orthorhombic Mn₃Sn₂ (Pnma), (1 0 1) facet, outermost layer Sn, subsurface 2 Mn
functional: r2SCAN
vacuum work function: 4.4 eV